DFT results

| crystal | symmetry | functional | remark | compression modulus [GPa] |
|---|---|---|---|---|
| Eu2CdBi2 | Cmc21 | r2SCAN meta-GGA | - | 30 |
| NiPt2Ir | Pmmm, orthorhombic | PET-OMat-S (machine-learned potential) | - | 252 |
| AlCuIrZr | F-43m, cubic | r2SCAN meta-GGA | - | 179 |
| Be2MgTe3 | Cc, monoclinic | PET-OMAD-S (machine-learned potential) | - | 48 |
| Sn2Ru2ZrHf | P-4m2, tetragonal | DFT (PBEsol) | - | 142 |
| Zn2Cd6Se5Te3 | P3m1, trigonal | PET-OMat-S+D3(BJ) (machine-learned potential) | - | 47 |
| InAg2Au3 | P-6m2, hexagonal | DFT (PBEsol) | - | 122 |
| Sc2TiGeC | P4/mmm | HSE06 hybrid DFT | - | 129 |
| PbW4La2SiGe2C2 | I4mm, tetragonal | HSE06 hybrid DFT | - | 170 |
| RhAgCs2H6 | P-3m1, trigonal | WC | - | 23 |
| CdCuSi | F-43m | DFT (PBEsol) | - | 91 |
| SrGeSn2O6 | Imm2, orthorhombic | MACE-MPA-0 (machine-learned potential) | - | 113 |
| ZnHg2Se2Te | I-4m2, tetragonal | DFT (PBEsol) | - | 51 |
| InRh2NbTa | Cmcm, orthorhombic | HSE06 hybrid DFT | - | 179 |
| Cs2Al2N2S | C2/m | DFT (PBEsol) | - | 43 |
| B2 AlPd | Pm-3m, cubic | PET-OMAD-S (machine-learned potential) | - | 154 |
| Ti3Sb | Cmcm, orthorhombic | DFT (PBEsol) | - | 131 |
| Mn2FeSn | F-43m | DFT (PBEsol) | doubtful | 155 |
| Na3AsSe4 | I-43m, cubic | DFT (PBEsol) | - | 23 |
| HfNiGe | P63mc | DFT (PBEsol) | - | 162 |
| V3NbTa2 | R-3m, rhombohedral | PET-OMAD-S (machine-learned potential) | - | 179 |
| GeBiTe3 | R-3, rhombohedral | rVV10 | - | 27 |
| LaCa2O3 | P-3m1, trigonal | r2SCAN meta-GGA | - | 119 |
| TiBC | P63/mmc, hexagonal | DFT (PBEsol) | - | 280 |
| Ba2GeO4 | Fddd, orthorhombic | HSE06 hybrid DFT | - | 72 |
| PdCs2Se2 | Immm, orthorhombic | PET-OMAD-S (machine-learned potential) | - | 27 |
| BaIrRhB2 | I-4m2 | PET-OMat-S (machine-learned potential) | - | 96 |
| LaNaTe2 | R-3m, rhombohedral | DFT (PBEsol) | - | 29 |
| LaZn3Ca2 | P4/mmm, tetragonal | DFT (PBEsol) | - | 41 |
| Ca2P2O7 | C2/m | DFT (PBEsol) | - | 96 |
| TaYN2O | Pmc21, orthorhombic | PET-OMat-S (machine-learned potential) | - | 151 |
| SnTi4C2Se | P-6m2, hexagonal | DFT (PBEsol) | - | 157 |